DFT results

1. In3AsP2 (Imm2): r2SCANh calculated bandgap energy 1.2 eV
2. VSc3N4 (P63/mmc): r2SCAN calculated bandgap energy 0.3 eV
3. Sn6Mg3As8 (P4332): HSE06 calculated bandgap energy 1.4 eV
4. IrSiSe (P21/c): HSE06 calculated bandgap energy 1.6 eV
5. LiZn4GaN4 (C2): HSE06 calculated bandgap energy 1.3 eV
6. HgAgCa3N3 (I4mm): HSE06 calculated bandgap energy 0.0 eV
7. Al5Ga3O12 (Cm): HSE06 calculated bandgap energy 5.6 eV
8. Te3Se (P3121): HSE06 calculated bandgap energy 0.8 eV